At the r2SCANh level, Sr2GaTaO6 (space group I4/m) (remark: without LO-TO splitting) shows a top optical phonon of 871 cm-1.

At the HSE06 hybrid DFT level, La3Si6N11 (space group P4bm) (remark: without LO-TO splitting) shows a top optical phonon of 1156 cm-1.